Crystal  Case  Method  Remark  Result
sapphire (aluminium oxide)  N-C pair (N_O–C_O), charge state -1, C1 symmetry  PBEsol at r2SCAN's lattice  -  bond length r(C–N) in the defect centre 1.770 Å; interatomic distance d_N–Al from the defect N, averaged over 2 adjacent Al atoms 1.853 Å
amorphous SiO2 with 4.1 OH per nm²  C atom (in C4H12N, which has no bond to the surface; bonded to N and 3 C) of reacted tBuNH2 (turned into C4H12N (with H from the slab, with no bond to the surface)), coverage 0.69 per nm²  r2SCAN+rVV10  one small patch, and a learned potential made the glass; the surface is metastable, as it has a lower form; other products may be lower  interatomic distance between bonded C and N atoms 1.52 Å; r(C-C) 1.52 Å; height z (z = 0 at the top heavy atom of the adsorbate-free surface) -0.3 Å